First-principles data

- hydrogen loss from adsorbed CH3NCH2 (CH3NCH2* → CH3NCH* + H*) on the Mo/Si-terminated (110) slab of tetragonal MoSi2: RPBE//rev-vdW-DF2 (remark: not checked against measurements) energy of reaction with all species adsorbed separately -0.05 eV
- interstitially dissolved F at the [1-10] symmetric tilt Σ3 (111) grain boundary in CsCl-type NiAl, one solute atom per 0.57 nm²: DFT-r2SCAN (remark: not checked against measurements) Rice-Wang change in work of separation per solute atom, solute at its most stable site on either fracture surface (negative if embrittling) -3.26 eV, W_sep(segregated) − W_sep(clean), solute at the lowest-energy site on either fracture surface -0.92 J/m2, surface segregation energy from an interstitial site in bulk NiAl, solute at its most stable site on either fracture surface (negative if bound) -4.69 eV
- 4H-CSi (P6_3mc, No. 186), hydrogen–hydrogen defect pair (H_i–H_i), 4H polytype, charge -1, spin 1/2, about C1 symmetry, nucleus: C with 4 Si at 1.88 to 1.95 Å and 1 H at 2.10 Å, 2.1 Å from the atom with the most spin: DD-PBE0 on HSE06 geometries (remark: this charge is never the stable one) A_iso(¹³C) 22.5 MHz, ¹³C anisotropic hyperfine parameter b (A∥ = a + 2b) 4.05 MHz, spin-up minus spin-down electron count in the atom's Voronoi cell 0.038 electrons
- gaseous BMe2(O2CH), name: (formato)dimethylborane: r2SCAN-D4//ωB97X-D3(BJ) (remark: not checked against measurements; the ion is at best metastable) adiabatic electron affinity -0.10 eV, VDE (anion) 1.08 eV
- an isolated pair of neutral Li and Se atoms, lowest electronic state found, positive if the Se end is positive: scalar-relativistic r2SCAN dipole moment at a separation of 1.4 Å -3.53 D, dipole moment at a separation of 1.5 Å -3.81 D, dipole moment at a separation of 1.6 Å -4.14 D, dipole moment at a separation of 1.8 Å -5.59 D, dipole moment at a separation of 2 Å -6.15 D
- CHNH2* → CNH2* + H* on Al/Ir-terminated IrAl(110): harmonic transition-state theory on RPBE//rev-vdW-DF2 log10 of the forward rate coefficient in s⁻¹ at 200 °C 3.5, log10 of the forward rate coefficient in s⁻¹ at 300 °C 5.1, log10 of the forward rate coefficient in s⁻¹ at 400 °C 6.3, 300 °C reverse rate constant per site at unit coverages, log10(k/s⁻¹) 1.2
- amorphous SiO2 with 4.1 OH per nm², reaction O-H* + Hf(MeCp)2Me2 → O-Hf(MeCp)2Me* + CH4 (Hf(MeCp)2Me2 = dimethylbis(methylcyclopentadienyl)hafnium) at a full inhibitor layer of (dimethylamino)trimethylsilane (bound by SiMe3(NMe2) + H* → SiC3H9* + C2H7N; 2.8 per nm²), 1.45 nm² cell, gas at 10 Pa: transition-state theory on ωB97M-V//r2SCAN+rVV10 (remark: not checked against measurements; a spectator ligand has slipped on or left its metal; from a constrained structure, not a true saddle; one patch of a glass that a learned potential made; the slab has a lower form; with estimated vibrations) log₁₀ of the net reaction rate per surface site (s⁻¹) at 150 °C, side reactions ignored -21.0, log₁₀ of the net reaction rate per surface site (s⁻¹) at 250 °C, side reactions ignored -17.5, log₁₀ of the net reaction rate per surface site (s⁻¹) at 350 °C, side reactions ignored -15.0
- amorphous InGaZnO4, O atom (bonded to 2 In, 1 Ga and 1 Zn; 3.98 Å from the defect) at interstitial H (charge +1; as a hydroxyl; nearest metals Zn at 2.2 Å, In at 2.6 Å, Ga at 2.7 Å, In at 2.8 Å and Ga at 2.9 Å): LAK on r2SCAN geometries (remark: such values missed their lab check; a learned potential made the glass) electric quadrupole coupling constant C_Q of the O-17 nucleus 2.81 MHz
- (Mg, Hf) co-doped layered hexagonal Al0.67Sc0.33N with 2.08% Mg and 2.08% Hf on the cation sites, layers held flat, stress-free, one quasi-random Al30Sc16HfMgN48 cell: HSE06 on r2SCAN+rVV10 geometries (remark: not checked against measurements) valence band edge relative to the wurtzite VBM, with levels aligned at the anions 1.21 eV, lowest unoccupied level relative to that of the wurtzite phase, aligned at the anions -0.61 eV
- the gas-phase dissociative electron attachment e⁻ + GeCl2(OtBu) → GeCl(OtBu)⁻ + Cl: B2GP-PLYP-D3(BJ)//ωB97X-D3(BJ) (remark: not checked against measurements) thermochemical onset at 0 K 1.10 eV
- fluorosilicate glass (SiOF) with 7% F (modelled as Si36F8O68), one Ne atom, at one cell's bottleneck, in a ring of 8 Si and 8 O atoms, centred 2.38 Å from the nearest atom of the undisturbed glass, closest contact Ne to O 2.58 Å, at the transition state: r2SCAN+rVV10 (remark: the glass is a bond-switching model) Bader effective charge of neon -0.02 e, largest single-atom displacement of the glass network 0.20 Å, strain energy E_strain of the host glass 0.06 eV
- the 180° domain wall on (11-20) in R3c LiNbO3, the Y wall, at +2% biaxial strain across the polar axis: DFT-PBEsol (remark: not checked against measurements) σDW 132.6 mJ/m², DW migration barrier (whole wall, one step) 32.4 mJ/m², polarisation change across the domain wall 153.6 μC/cm²
- Mg-doped layered hexagonal ZnO (58.3% of cation sites, layers held flat), stress-free, one quasi-random Mg28Zn20O48 cell: DFT-PBEsol (remark: not checked against measurements) total energy relative to the wurtzite structure -0.5 meV per formula unit
- Si in place of Zn at the 180° domain wall on (21-30) in wurtzite ZnO, an IDB* with a kink every 2½ cells, whose step moves those kinks, charge +2, one defect per 89 Å² of wall: LDA on r2SCAN+rVV10 geometries (remark: not checked against measurements; uncorrected for its images' field, which can attract the wall) E_bind (defect–wall, positive when attractive) 0.188 eV, abs(E_domain 1 − E_domain 2) of the defect 0.001 eV
- O-site N in amorphous In-Ga mixed oxide ([In]:[Ga] = 2:1), at an O site originally bonded to Ga at 1.85 Å, In at 2.07 Å, In at 2.11 Å: DFT-HSE06 (remark: a learned potential made the glass; not checked against measurements, and a related check on crystals missed; a single hole may be bound too weakly; one site in one model; may include the glass's own relaxation) effective Hubbard correlation energy U of the defect 0.65 eV
- amorphous In-Ga-Zn-O (In:Ga:Zn = 1:3:6), Zn atom (bonded to 4 O; 2.72 Å from the defect) at an O vacancy (charge +2; the missing O was bonded to 1 Ga and 3 Zn; nearest metals Zn at 2.2 Å, Ga at 2.5 Å, Zn at 2.6 Å, Zn at 2.7 Å and Zn at 3.4 Å): LAK on r2SCAN geometries (remark: such values missed their lab check; a learned potential made the glass; the sign means little, as η is near 1) ⁶⁷Zn quadrupole coupling constant (C_Q) 16.4 MHz